DFT results

Compound  Symmetry  Theory  High-frequency dielectric constant ε_∞  Frequency of the softest optical mode at the Brillouin-zone center [1/cm]  Maximum zone-center phonon frequency with LO-TO splitting [1/cm]
CdGa18P18S  P1  r2SCANh  8.82  75  413